Computed values

Task: estimate the RPBE ΔSCF on r²SCAN+rVV10 geometries result for a surface Ir atom (bonded to 9 Ir, and to 2 C of the adsorbate; 0.1 Å above the adsorbate-free surface's top heavy atom; one of 2 alike) beside intact adsorbed benzene on bare Ir(111) slab (coverage 0.98 per nm²) (remark: its lab check passed, but had no case like this).
Answer: E_B(Ir 4f7/2) (E_F = 0, calibrated to one experimental line) 60.64 eV and E_B(Ir 4f7/2) − E_B(substrate Ir 4f7/2) -0.17 eV